Simulation summary

[r²SCAN] Al at the coincidence interface of Ir(111) with TiN(001), one solute atom per 1.02 nm², matched at 16:11 surface cells, rotated by 4.3°, TiN strained by 3.6% and 0.3% (remark: not checked against measurements; an idealized interface, with no sites tried inside the TiN): E_seg,FS (solute, bulk Ir substitutional site to TiN fracture surface, negative if bound) = 2.60 eV